Relaxed structures from a DFT study of an O vacancy near the interface of amorphous La2O3 on amorphous SiO2

They can include metastable forms and reference structures, such as a clean host or a free molecule. Learned potentials proposed many of the starting structures, and made any amorphous part.

A periodic cell (La72O247Si70), relaxed in HSE06:
389
Lattice="11 11 0 -11 11 0 0 0 26.0342" pbc="T T T"
La -6.018 10.426 0.05
O 4.58 16.755 0.007
Si 1.336 3.896 0.084
La 4.869 10.474 0.075
Si 1.387 14.85 0.07
O -5.308 8.101 0.259
O 5.637 8.126 0.255
O 0.956 8.207 0.271
O 0.981 19.162 0.345
La 1.317 11.832 0.465
La -9.643 11.867 0.467
O -3.579 10.75 0.581
O 7.401 10.834 0.556
La -2.287 3.021 0.809
O 2.716 3.353 0.827
O -1.03 11.397 0.846
O 9.966 11.424 0.83
La -2.239 13.978 0.794
O 0.12 14.212 0.844
O 0.115 3.254 0.93
La -0.649 6.494 0.93
O 2.733 14.313 0.867
La -0.662 17.433 0.925
O 2.98 10.382 1.105
O -7.891 10.553 1.062
La 2.83 7.2 1.389
La 2.823 17.968 1.41
O 6.165 14.285 1.553
O -5.024 14.389 1.56
O -2.183 5.002 2.234
O -2.15 15.873 2.246
La 7.229 9.051 2.436
O 5.357 10.652 2.411
O -5.54 10.624 2.459
O -1.637 19.073 2.493
O 0.971 6.242 2.584
O -1.433 8.37 2.608
La -3.738 9.012 2.608
O 0.921 17.166 2.626
La -4.469 16.438 2.729
La -4.529 5.312 2.837
O -2.488 12.987 2.847
O 4.172 5.863 2.887
O -9.702 11.775 2.933
O 1.257 11.917 2.903
O 8.623 13.069 2.899
O 4.102 16.639 2.961
La 2.793 4.031 3.252
O -8.007 8.309 3.305
La -0.931 10.99 3.309
La 10.081 11.089 3.293
La -4.741 12.702 3.332
O 2.79 8.368 3.43
La -7.764 10.553 3.412
La 2.682 14.787 3.378
La 3.119 10.685 3.479
La 6.362 12.557 3.462
O 6.41 7.556 4.003
O 4.061 13.167 4.041
O -4.603 7.453 4.064
La -1.329 3.928 4.231
O -7.152 13.266 4.221
La 0.232 7.616 4.263
O 7.89 10.322 4.291
La -1.512 14.819 4.329
La -0.069 18.425 4.285
O -3.01 10.114 4.536
O -4.153 15.144 4.474
O 6.954 15.02 4.572
O 1.05 3.814 4.735
O 0.454 9.864 4.918
O 0.911 14.622 4.905
O 0.032 20.645 4.904
O -0.713 1.682 5.035
La -7.039 7.098 4.974
La 4.086 7.2 4.952
O -0.962 12.574 5.047
La 1.536 1.637 5.512
O 3.616 5.004 5.574
O -4.609 12.565 5.593
O 3.531 15.854 5.627
O -0.957 5.805 5.662
O -1.14 16.723 5.666
O 6.302 12.384 5.835
La 1.134 12.473 5.84
O -8.101 10.634 5.91
La 7.463 8.566 6.024
O 3.055 10.797 6.037
O 1.707 18.317 6.007
O 1.844 7.378 6.127
La -3.621 8.436 6.181
La -5.686 14.522 6.171
La 5.352 14.506 6.221
La -2.642 11.918 6.444
La 8.565 11.979 6.408
La 1.464 5.13 6.736
La 1.411 16.095 6.769
O -5.817 8.115 6.881
O 5.348 8.158 6.851
La 1.148 20.444 6.976
La 1.487 9.437 7.106
La 4.967 10.739 7.497
O -2.304 14.082 7.533
O -1.89 19.014 7.548
O 1.627 2.734 7.567
O -2.209 3.033 7.586
O -3.707 10.249 7.632
O 7.415 10.327 7.581
La -6.262 10.396 7.741
O -0.299 11.084 7.703
O 1.448 13.768 7.743
La -2.137 5.57 7.838
O 10.488 11.189 7.848
O -2.165 7.878 7.921
La -2.199 16.701 7.886
O -4.728 4.923 8.006
O -4.795 15.936 8.108
O -5.965 12.95 8.208
O 4.994 13.05 8.297
O -0.028 5.15 8.595
O -8.308 9.796 8.606
O -0.111 16.237 8.607
O 3.164 9.685 8.685
O 2.948 5.303 8.822
O 2.874 16.36 8.839
La -0.336 2.536 9.007
La 4.825 6.696 8.989
La -6.202 6.735 9.062
La 9.2 9.715 9.192
La -1.662 9.842 9.164
La -0.483 13.83 9.176
La -3.988 13.895 9.212
La -7.795 13.837 9.316
La 7.067 13.944 9.263
La 3.125 13.931 9.373
O -5.903 9.07 9.768
O -2.125 12.309 9.996
O -2.56 4.645 10.114
O 8.894 12.426 10.076
O -2.425 15.393 10.123
La 1.238 5.859 10.437
O 0.228 8.912 10.501
La 1.139 17.054 10.461
O 1.169 3.548 10.634
O 0.261 19.74 10.571
O 1.112 14.683 10.736
La -8.361 9.716 10.845
O -8.413 12.14 10.824
La 2.545 9.795 10.865
O 2.503 12.183 10.862
O 3.181 7.269 11.034
O -4.956 6.573 11.137
O 5.998 6.578 11.148
O 3.126 18.215 11.127
O -2.548 9.816 11.399
O 8.453 9.908 11.502
O -4.503 13.341 11.527
O 6.53 13.446 11.549
O -6.851 14.754 11.459
O 4.123 14.774 11.503
La -4.696 8.867 11.652
La 6.486 8.787 11.804
La -2.953 16.383 12.033
La -3.045 5.357 12.126
La -2.475 12.164 12.197
La 8.545 12.191 12.247
O 4.822 10.434 12.338
O -6.202 10.499 12.448
Si -5.63 14.143 12.359
Si 5.35 14.155 12.384
La 2.011 2.518 12.501
O -0.349 6.288 12.581
La -0.777 8.772 12.634
La 1.972 13.586 12.553
La -0.74 19.756 12.642
La 4.259 6.09 12.726
O -0.307 17.266 12.668
La 4.221 17.093 12.796
O 0.031 1.483 13.04
O 0.009 12.454 13
O 1.901 5.038 13.072
O 1.471 9.636 13.109
O -9.483 9.699 13.121
O -5.014 15.423 13.111
O -2.179 3.412 13.246
O -2.169 14.389 13.227
O 5.926 15.419 13.198
O 1.948 16.025 13.241
O -2.844 7.604 13.349
O 4.595 13.003 13.3
O -6.415 13.065 13.347
O -2.838 18.603 13.395
Si 4.72 11.395 13.61
Si -6.288 11.463 13.707
Si 0.561 5.634 13.757
O -5.342 7.704 13.873
O 5.686 7.661 13.929
Si 0.579 16.618 13.86
O -1.495 10.688 13.989
O 9.518 10.713 14.031
O 3.314 11.155 14.39
Si -0.406 11.784 14.426
Si -0.395 0.807 14.462
Si -8.97 10.209 14.545
Si 2.023 10.172 14.509
O -7.687 11.216 14.496
O 6.068 11.246 14.542
O -0.25 4.53 14.639
Si 7.129 7.719 14.649
Si -3.897 7.757 14.581
O -4.937 11.344 14.634
Si -1.542 3.529 14.711
Si -1.557 14.496 14.704
O -0.26 15.492 14.688
O 0.979 6.828 14.837
O 0.962 17.817 14.946
O 0.87 11.106 15.208
O -1.056 2.083 15.287
O -10.131 11.125 15.253
O -1.069 13.04 15.266
O 3.521 6.322 15.386
O -8.507 8.907 15.412
O 2.515 8.885 15.375
O 7.346 9.126 15.442
O -3.674 9.158 15.382
O 3.533 17.372 15.445
O -2.701 4.138 15.692
O -3.599 6.608 15.696
Si 2.233 7.339 15.709
O -2.715 15.081 15.701
O -3.552 17.575 15.751
Si 2.227 18.368 15.777
Si -4.312 10.533 15.9
Si 6.687 10.523 15.869
O -5.336 15.752 16.179
O 5.657 15.772 16.206
Si -3.747 5.163 16.374
Si -3.741 16.117 16.392
Si 4.249 5.407 16.574
O 7.773 11.464 16.62
Si 4.244 16.425 16.616
O -3.192 11.415 16.675
O -5.528 10.249 16.928
O 5.46 10.268 16.89
O 3.143 4.287 16.953
O 3.123 15.312 16.973
O 2.083 7.296 17.323
O 2.09 18.32 17.392
O 0.996 2.875 17.714
O 4.489 6.422 17.81
O 0.967 13.907 17.755
O 4.489 17.41 17.875
O -3.376 5.187 17.965
Si -2.709 12.152 18.024
Si 8.279 12.173 17.978
O -3.396 16.141 17.99
O -1.111 1.346 18.07
O -1.102 12.344 18.122
Si 2.403 3.518 18.167
O -3.431 13.587 18.207
O 7.579 13.618 18.182
Si 2.383 14.543 18.19
Si 3.335 7.428 18.362
Si 5.184 9.882 18.425
Si 3.342 18.424 18.43
O -7.081 8.907 18.538
O 3.907 8.913 18.477
Si -5.809 9.877 18.465
O -7.581 13.354 18.623
O 3.403 13.375 18.626
Si -0.236 2.546 18.718
Si -0.242 13.551 18.779
O -1.205 3.841 18.862
Si -2.824 3.963 18.872
Si -2.861 14.929 18.922
O -1.242 14.819 18.962
O -4.481 9.15 19.088
O 6.506 9.157 19.062
O -6.168 11.218 19.296
O 4.831 11.226 19.251
O -3.137 11.335 19.336
O 7.859 11.333 19.277
O 1.993 4.52 19.381
O 1.98 15.541 19.408
O 2.873 6.939 19.801
Si -7.235 12.306 19.798
Si 3.775 12.311 19.778
O 2.888 17.933 19.872
Si -3.386 9.914 20.013
Si 7.608 9.926 19.982
O 0.355 2.163 20.184
O -1.938 9.213 20.226
O 9.05 9.217 20.222
O 0.383 13.165 20.232
O -8.574 11.55 20.291
O 2.445 11.537 20.27
O -3.296 4.088 20.41
O -3.387 15.046 20.448
Si 2.539 5.536 20.508
Si 2.513 16.531 20.565
O -6.604 13.183 21.008
O 4.426 13.173 20.987
O 3.891 4.847 21.054
Si -9.914 12.022 21.081
Si 1.127 12.004 21.096
O 3.83 15.811 21.143
O 0.345 8.207 21.165
O 0.07 10.799 21.18
O 0.337 19.218 21.21
O 0.039 21.808 21.172
Si -0.724 9.407 21.306
Si -0.745 20.413 21.313
O -4.135 10.157 21.415
O 6.867 10.189 21.384
O 1.525 5.944 21.712
O 1.482 16.945 21.753
Si 4.435 14.52 21.873
Si -6.615 14.552 21.861
Si -3.498 3.836 21.985
Si -3.564 14.817 22.031
Si 1.367 7.499 22.207
O 2.881 8.127 22.189
O 5.921 14.881 22.326
Si 1.341 18.498 22.262
O 2.865 19.101 22.252
O -5.142 14.848 22.415
O 1.684 12.532 22.524
O -9.411 12.582 22.515
O -3 13.376 22.543
O 8.048 13.385 22.486
O -1.434 9.395 22.743
O -1.456 20.397 22.749
O -2.81 5.006 22.838
Si -4.668 10.074 22.9
Si 6.321 10.134 22.868
O -2.885 16.013 22.855
O 4.764 9.737 23.026
O -6.219 9.668 23.091
O 3.593 14.264 23.233
O -7.562 14.39 23.161
Si 3.884 8.422 23.401
Si -7.122 8.365 23.462
O -4.6 11.52 23.623
O 6.401 11.585 23.571
O 0.855 7.79 23.706
O -3.802 9.004 23.738
O 7.165 9.063 23.73
O -6.106 7.174 23.83
O 4.917 7.248 23.777
Si 2.511 13.147 23.784
Si -8.581 13.232 23.755
O 0.832 18.782 23.765
Si -2.217 8.694 23.939
Si -3.447 12.644 23.932
Si 7.578 12.683 23.882
Si -2.261 19.721 23.946
O -1.964 7.124 24.024
O -2.048 18.143 24.045
Si -2.663 5.681 24.299
Si -2.735 16.695 24.313
O -2.191 11.863 24.612
O 8.817 11.887 24.576
O 1.327 3.01 24.688
O 0.954 10.362 24.712
O 1.422 13.963 24.678
O -7.944 8.686 24.83
O 3.05 8.732 24.768
O -10.028 10.333 24.793
O 3.389 12.274 24.822
O -7.644 12.386 24.753
Si 1.347 8.851 24.893
O 7.001 13.736 24.925
O -4.11 5.984 24.992
O -4.038 13.67 24.995
O -4.185 16.975 25.025
Si 1.356 19.818 24.97
Si -5.466 6.827 25.308
Si 5.468 6.866 25.28
O -1.779 4.918 25.363
O -1.777 9.306 25.361
O 9.183 9.338 25.365
O -1.847 15.917 25.361
La -6.174 14.551 25.677
La 4.89 14.488 25.772
Si -2.148 10.807 25.897
Si 8.841 10.857 25.875
O 1.33 5.472 25.98
O 4.449 5.825 25.957
O 1.379 16.425 25.961

A periodic cell (La72O247Si70, charge -1, net moment 1 μB), relaxed in HSE06:
389
Lattice="11 11 0 -11 11 0 0 0 26.0342" pbc="T T T"
O 4.562 16.763 -0.002
Si 1.347 3.869 0.102
La -6.096 10.434 0.093
La 4.858 10.447 0.092
Si 1.364 14.873 0.073
O -5.308 8.102 0.257
O 5.657 8.104 0.267
O 0.973 8.166 0.331
O 0.978 19.177 0.342
La -9.68 11.858 0.492
La 1.3 11.862 0.478
O -3.605 10.8 0.594
O 7.383 10.794 0.561
La -2.306 2.995 0.795
O 9.95 11.395 0.824
La -2.275 14.011 0.798
O 0.098 3.235 0.908
O 2.71 3.314 0.865
O -1.041 11.383 0.855
O 0.106 14.227 0.85
O 2.713 14.325 0.86
La -0.672 17.466 0.949
La -0.676 6.458 0.965
O -7.968 10.515 1.106
O 2.978 10.465 1.112
La 2.807 7.013 1.429
La 2.814 17.995 1.433
O -4.899 14.28 1.542
O 6.121 14.258 1.542
O -2.218 4.95 2.229
O -2.184 15.932 2.245
O -5.6 10.561 2.443
O 5.352 10.595 2.43
La -3.767 8.95 2.481
La 7.199 8.991 2.455
O -1.568 19.21 2.542
O 0.902 6.164 2.643
O -1.496 8.235 2.582
O 0.899 17.186 2.634
La -4.546 5.274 2.831
O -2.393 13.025 2.845
O 8.58 13.016 2.84
La -4.518 16.326 2.778
O 4.111 5.682 2.923
O 1.262 11.925 2.926
O 4.085 16.642 2.948
O -9.725 11.859 2.953
O -8.058 8.315 3.346
La -0.947 11.01 3.323
La 10.041 11.018 3.283
La 2.746 3.793 3.359
O 2.866 8.298 3.391
La -4.623 12.524 3.396
La 2.681 14.768 3.371
La -7.839 10.603 3.487
La 3.084 10.615 3.48
La 6.345 12.514 3.454
O -4.609 7.435 4.011
O 6.391 7.479 3.997
O -6.894 13.194 4.125
O 4.081 13.196 4.071
La -1.381 3.861 4.25
La 0.13 7.543 4.3
O -3.086 10.194 4.341
O 7.87 10.265 4.32
La -1.492 14.83 4.331
La -0.003 18.484 4.297
O -4.072 15.087 4.535
O 6.949 14.974 4.561
O 0.998 3.598 4.856
O 0.431 9.802 4.871
O 0.928 14.599 4.905
O 0.222 20.735 4.889
O -0.914 1.61 5.02
La -7.02 7.095 4.965
La 4.044 7.093 4.956
O -0.97 12.566 5.085
O 3.566 4.868 5.587
O 3.538 15.848 5.621
O -0.94 5.702 5.657
O -4.548 12.476 5.687
O -1.052 16.735 5.669
La 1.205 1.446 5.798
O 6.246 12.337 5.824
La 1.144 12.46 5.859
La -3.623 8.542 6.05
La 7.418 8.552 6.038
O -8.098 10.671 5.983
O 2.996 10.776 6.021
O 1.747 18.297 6.023
O 1.822 7.312 6.086
La -5.678 14.425 6.148
La 5.324 14.473 6.192
La 8.477 11.984 6.486
La -2.549 11.975 6.598
La 1.425 5.064 6.735
O -5.798 8.146 6.837
O 5.289 8.128 6.834
La 1.404 16.082 6.759
La 1.184 20.351 7.05
La 1.418 9.373 7.089
O -2.265 3.092 7.534
O -1.947 7.969 7.511
La 4.899 10.705 7.485
O -2.278 14.161 7.529
O -1.84 19.053 7.487
O -3.685 10.232 7.648
O 7.355 10.285 7.611
O 1.487 2.741 7.705
La -6.23 10.418 7.736
O -0.315 11.024 7.664
O 10.557 11.168 7.689
O 1.422 13.772 7.759
La -2.154 5.662 7.851
La -2.174 16.732 7.862
O -4.732 4.939 8.049
O -4.792 15.964 8.1
O -5.998 12.98 8.227
O 4.944 13.042 8.257
O -0.06 5.21 8.605
O -8.272 9.781 8.635
O -0.101 16.279 8.614
O 3.109 9.665 8.65
O 2.919 5.324 8.831
O 2.876 16.375 8.838
La -6.195 6.746 9.047
La 4.81 6.688 8.98
La -0.457 2.767 9.146
La -1.677 9.705 9.125
La 9.244 9.747 9.167
La -0.491 13.896 9.228
La 7.016 13.946 9.222
La -4.008 13.96 9.21
La -7.84 13.863 9.345
La 3.116 13.949 9.377
O -5.871 9.069 9.762
O -2.163 12.369 9.914
O 8.856 12.344 9.985
O -2.416 4.419 10.099
O -2.409 15.432 10.12
La 1.213 5.962 10.445
O 0.295 8.928 10.436
La 1.163 17.089 10.462
O 0.24 19.758 10.512
O 1.154 3.63 10.7
La 2.538 9.807 10.845
O 1.126 14.717 10.754
La -8.282 9.741 10.867
O -8.39 12.174 10.878
O 2.51 12.205 10.863
O 3.174 7.289 11.048
O -4.994 6.512 11.127
O 5.996 6.576 11.147
O 3.131 18.241 11.133
O -2.537 9.926 11.389
O 8.455 9.911 11.465
O -4.492 13.405 11.513
O 6.509 13.408 11.515
O -6.855 14.785 11.476
O 4.129 14.77 11.508
La -4.613 8.822 11.608
La 6.483 8.794 11.77
La -2.972 5.409 12.012
La -2.963 16.398 12.035
La -2.47 12.178 12.136
La 8.535 12.202 12.189
O 4.862 10.457 12.329
O -6.134 10.499 12.418
Si -5.627 14.172 12.364
Si 5.37 14.155 12.375
La 2.018 2.558 12.541
O -0.289 6.297 12.621
La -0.807 8.755 12.564
La 1.992 13.597 12.564
La -0.741 19.767 12.601
La 4.254 6.11 12.737
O -0.284 17.291 12.664
La 4.258 17.084 12.783
O 0.021 1.488 12.992
O 0.011 12.47 12.961
O 1.468 9.605 13.093
O -9.483 9.677 13.095
O -5.019 15.445 13.136
O -2.166 3.435 13.206
O 1.953 5.048 13.159
O -2.162 14.42 13.207
O 5.972 15.417 13.167
O 4.612 13.016 13.314
O -6.391 13.067 13.334
O 1.962 16.031 13.255
O -2.823 7.61 13.367
O -2.832 18.621 13.381
Si 4.732 11.405 13.607
Si -6.265 11.461 13.674
Si 0.593 5.637 13.809
O -5.323 7.707 13.86
O 5.691 7.688 13.917
Si 0.592 16.633 13.859
O -1.5 10.698 13.951
O 9.507 10.718 13.987
Si -0.407 0.814 14.414
O 3.31 11.147 14.354
O -7.686 11.213 14.431
Si -0.412 11.792 14.382
Si -8.97 10.211 14.509
Si 2.013 10.168 14.483
O -0.24 4.515 14.649
Si 7.134 7.734 14.634
Si -3.887 7.759 14.583
O -4.945 11.348 14.642
O 6.063 11.254 14.563
Si -1.549 3.535 14.678
Si -1.553 14.509 14.684
O -0.262 15.513 14.685
O 0.982 6.812 14.916
O 0.971 17.826 14.953
O -1.073 2.078 15.249
O -10.133 11.139 15.202
O 0.869 11.122 15.168
O -1.062 13.049 15.234
O 3.544 6.362 15.425
O -8.505 8.926 15.401
O 2.5 8.904 15.39
O 7.351 9.129 15.449
O -3.673 9.16 15.39
O 3.546 17.391 15.448
O -2.703 4.135 15.673
O -3.598 6.617 15.709
Si 2.241 7.361 15.749
O -2.715 15.08 15.689
O -3.548 17.576 15.726
Si 2.239 18.385 15.77
Si -4.309 10.536 15.896
Si 6.685 10.521 15.877
O -5.333 15.765 16.196
O 5.661 15.777 16.204
Si -3.74 5.162 16.363
Si -3.733 16.124 16.379
Si 4.257 5.425 16.599
O 7.774 11.448 16.644
Si 4.254 16.44 16.614
O -3.188 11.422 16.666
O -5.519 10.251 16.935
O 5.452 10.261 16.895
O 3.143 4.308 16.968
O 3.133 15.325 16.974
O 2.101 7.323 17.365
O 2.103 18.346 17.387
O 1.004 2.881 17.73
O 0.988 13.902 17.742
O 4.499 6.419 17.854
O 4.496 17.421 17.878
O -3.366 5.181 17.958
Si -2.696 12.157 18.009
Si 8.288 12.173 17.99
O -3.374 16.151 17.975
O -1.102 1.349 18.076
O -1.088 12.347 18.099
Si 2.407 3.535 18.181
O -3.415 13.593 18.197
O 7.585 13.617 18.18
Si 2.396 14.55 18.186
Si 3.349 7.43 18.405
Si 5.195 9.888 18.435
Si 3.35 18.437 18.429
O 3.926 8.913 18.526
Si -5.796 9.885 18.471
O -7.07 8.917 18.554
O -7.568 13.378 18.635
O 3.417 13.385 18.629
Si -0.229 2.548 18.731
Si -0.228 13.551 18.758
O -1.203 3.839 18.879
Si -2.822 3.961 18.873
O -1.219 14.826 18.933
Si -2.839 14.937 18.903
O -4.473 9.16 19.105
O 6.53 9.171 19.052
O -6.153 11.234 19.291
O 4.843 11.237 19.257
O -3.111 11.338 19.325
O 7.874 11.352 19.307
O 1.988 4.533 19.395
O 1.98 15.544 19.404
O 2.881 6.939 19.842
Si -7.22 12.318 19.8
Si 3.783 12.319 19.782
O 2.881 17.941 19.864
Si -3.377 9.932 20.024
Si 7.616 9.935 19.991
O 0.365 2.166 20.198
O 9.059 9.228 20.228
O 0.384 13.162 20.216
O -1.939 9.218 20.259
O 2.452 11.548 20.274
O -8.559 11.558 20.285
O -3.304 4.08 20.41
O -3.351 15.053 20.431
Si 2.526 5.536 20.54
Si 2.515 16.538 20.557
O -6.588 13.183 21.016
O 4.428 13.181 20.993
O 3.863 4.834 21.1
Si -9.893 12.025 21.088
Si 1.127 12.011 21.092
O 3.84 15.823 21.123
O 0.334 8.206 21.217
O 0.077 10.801 21.184
O 0.33 19.215 21.216
O 0.064 21.809 21.172
Si -0.726 9.417 21.339
Si -0.735 20.423 21.319
O -4.13 10.204 21.418
O 6.851 10.172 21.384
O 1.502 5.938 21.738
O 1.487 16.946 21.75
Si -6.594 14.544 21.881
Si 4.43 14.534 21.871
Si -3.504 3.83 21.988
Si -3.535 14.811 22.013
O 2.867 8.108 22.232
O 2.862 19.109 22.246
Si 1.351 7.488 22.256
O 5.916 14.888 22.332
Si 1.341 18.498 22.264
O -5.112 14.869 22.382
O -9.375 12.575 22.522
O 1.665 12.551 22.522
O -2.99 13.355 22.509
O 8.032 13.374 22.488
O -2.81 5 22.834
O -1.43 9.425 22.779
O -2.836 15.986 22.847
O -1.452 20.432 22.752
Si -4.679 10.098 22.898
Si 6.312 10.11 22.872
O 4.761 9.702 23.047
O -6.229 9.685 23.061
O -7.499 14.343 23.206
O 3.568 14.295 23.219
Si 3.874 8.397 23.441
Si -7.125 8.385 23.453
O -4.61 11.538 23.628
O 6.385 11.564 23.567
O -3.818 9.012 23.72
O 7.169 9.038 23.718
O -6.113 7.193 23.825
O 4.891 7.21 23.816
O 0.852 7.767 23.761
Si -8.549 13.201 23.781
Si 2.489 13.177 23.781
O 0.84 18.782 23.767
Si -2.238 8.705 23.95
Si -3.442 12.653 23.914
Si 7.558 12.665 23.882
Si -2.252 19.714 23.929
O -1.984 7.135 24.009
O -2.01 18.14 23.974
Si -2.673 5.688 24.293
Si -2.692 16.699 24.292
O -2.198 11.867 24.612
O 8.79 11.865 24.582
O 1.36 2.994 24.697
O 1.401 14 24.67
O -7.944 8.713 24.822
O 3.052 8.724 24.809
O -10.042 10.34 24.779
O 0.939 10.331 24.769
O -7.637 12.338 24.789
O 3.37 12.304 24.81
O -4.019 13.716 24.945
O 6.976 13.721 24.919
O -4.126 5.986 24.979
Si 1.348 8.825 24.958
O -4.136 17.002 24.994
Si 1.352 19.831 24.966
Si -5.479 6.831 25.302
Si 5.5 6.84 25.3
O -1.794 4.924 25.357
O -1.834 9.307 25.387
O 9.172 9.309 25.363
O -1.805 15.946 25.358
La -6.149 14.485 25.746
La 4.862 14.485 25.763
Si -2.172 10.825 25.907
Si 8.82 10.826 25.88
O 1.355 5.445 26.004
O 4.534 5.765 26.007
O 1.36 16.45 25.982
